Simulation summary

rhombohedral niobium disulphide (NbS2) (space group R-3m), (0001) plane strained biaxially by -1.2% / PBEsol+DMFT / largest lasting moment of a d shell in the paramagnet 0.138 μB / largest instantaneous moment of a d shell 1.675 μB / mass enhancement of the quasiparticles 1.105
tetragonal Ta2CrFe (space group P4/mmm) / PBEsol+DMFT / largest lasting moment of a d shell in the paramagnet 0.367 μB / largest instantaneous moment of a d shell 1.821 μB / mass enhancement of the quasiparticles 1.400
T′-lanthanum copper oxide, [001]–[110] shear strain: +5.4% / PBEsol+DMFT / largest lasting moment of a d shell in the paramagnet 0.149 μB / largest instantaneous moment of a d shell 0.724 μB / mass enhancement of the quasiparticles 1.436
Mn2CoIn (space group F-43m), +2.4% biaxial strain in the (001) plane / PBEsol+DMFT / largest lasting moment of a d shell in the paramagnet 3.338 μB / largest instantaneous moment of a d shell 3.544 μB
Co4Pd3Pt2 (space group C2/m) / PBEsol+DMFT / largest lasting moment of a d shell in the paramagnet 1.569 μB / largest instantaneous moment of a d shell 1.885 μB / mass enhancement of the quasiparticles 3.707
orthorhombic Mn2Co3PtNi2 (space group Pmm2) / PBEsol+DMFT / largest lasting moment of a d shell in the paramagnet 3.486 μB / largest instantaneous moment of a d shell 3.666 μB
orthorhombic Ta2Mn3Al (space group Cmmm), (001) biaxial strain, ε_∥ = +2.4%, ε_⊥ = 0 / PBEsol+DMFT / largest lasting moment of a d shell in the paramagnet 0.760 μB / largest instantaneous moment of a d shell 2.006 μB / mass enhancement of the quasiparticles 1.729
A15 Nb3Si / PBEsol+DMFT / largest lasting moment of a d shell in the paramagnet 0.141 μB / largest instantaneous moment of a d shell 1.726 μB / mass enhancement of the quasiparticles 1.113